TaPt2 [Immm], neutral Pt vacancy, 27-atom cell by r²SCAN -> DOS within ~0.4 eV of E_F 0.519 states/eV per atom
Ag1 Au2 In2 Sn1 [P-4m2], nickel dopant on a gold site, 1 in 8 by r²SCAN -> DOS within ~0.4 eV of E_F 0.366 states/eV per atom
O4 Sr1 Te1 [I41/a] by HSE -> theoretical largest spacing between adjacent energy levels near the Fermi level 4.293 eV, theoretical HOMO-LUMO gap 4.293 eV
NbS [P-6m2], Se substituting for S, 5.56% Se by HSE -> DOS within ~0.4 eV of E_F 0.490 states/eV per atom
rock-salt TiC [Fm-3m], lanthanum dopant on a titanium site, 1 in 16 by DFT-LDA (remark: doubtful: it includes the strain energy of another functional's geometry) -> substitution energy E_sub 6.98 eV
Ba1 P2 S8 Ti1 [P-3], neutral missing phosphorus atom, 36-atom cell by r²SCAN -> total magnetic moment per cell 1 Bohr magnetons, largest local magnetic moment (spin contribution) 0.228 Bohr magnetons
wurtzite-stannite Cu2ZnGeS4 [Pmn21] by SOGGA11 -> theoretical largest spacing between adjacent energy levels near the Fermi level 0.529 eV, theoretical HOMO-LUMO gap 0.529 eV [expt.: band gap = 2.1 eV (orthorhombic)]
Co3 Ta1 [P63/mmc] by HSEsol -> DOS within ~0.2 eV of E_F 0.526 states/eV per atom